First-principles data

Crystal & Symmetry & System & Theory & Lattice constant a [Å] & Average distance from the dopant site to its 6 nearest neighbors [Å] & Relative change in mean atomic volume [%] \\
\hline
cubic Ba2UZnO6 & #225 & Os_U defect, 1 in 4 & DFT (PBEsol) & 8.280 & 1.927 & -2.385 \\